DFT-r2SCAN gives Pd<sub>3</sub>Ge<sub>4</sub>(11-20) surface in R-3m (9.8 Å film) an E<sub>vac</sub> − E<sub>F</sub> of 4.68 eV. DFT-r2SCAN gives the (100) surface of AgAl in P4/nmm (8.6 Å film) an E<sub>vac</sub> − E<sub>F</sub> of 4.07 eV. DFT (LDA) predicts that B<sub>2</sub>NP(100) surface in P-4m2 (4.3 Å film) (remark: doubtful) has an E<sub>vac</sub> − E<sub>F</sub> of 5.95 eV. DFT-r2SCAN gives Zr<sub>Te</sub><sup>×</sup> (next to 4 Zr) in a sheet of ZrTe<sub>3</sub> (32-atom cell) (remark: doubtful) an E<sub>vac</sub> − E<sub>F</sub> of 5.08 eV. DFT-HSE06 predicts that SrAuP(100) surface in I4<sub>1</sub>md (6.4 Å film) (remark: doubtful: this k-mesh is coarse for a metal) has an E<sub>vac</sub> − E<sub>F</sub> of 3.48 eV. vdW-DF3-opt2 gives a (100)-cut slab of WPd<sub>3</sub> (about 9 Å thick ({0001} on the underlying hexagonal axes)) an E<sub>vac</sub> − E<sub>F</sub> of 5.36 eV. HISS predicts that a (100)-cut slab of Co<sub>2</sub>Ge (about 7 Å thick, with Ir for the outermost Co) (remark: doubtful: the run may have ended in a false, metastable or unconverged electronic or spin state) has an E<sub>vac</sub> − E<sub>F</sub> of 5.07 eV. HSE12 gives the (11-20) surface of Ti4BiN2S in P-6m2 (4.8 Å film) an E<sub>vac</sub> − E<sub>F</sub> of 3.73 eV.